| Compound | Space group | Case | Functional | Remark | Computed electronic band gap [eV] | measured |
|---|---|---|---|---|---|---|
| AlN | F-43m | +3% uniaxial strain parallel to [001] | GW (G0W0 from HSE06) | - | 5.21 | unstrained AlN (zinc blende, F-43m): band gap = 5.34 eV (indirect) |
| CuBiSeO | P4/nmm | +0.75% isotropic strain within the (001) plane | r2SCAN0 | doubtful | 2.04 | unstrained CuBiSeO (ZrSiCuAs type, P4/nmm): band gap = 0.8 eV (approximate) |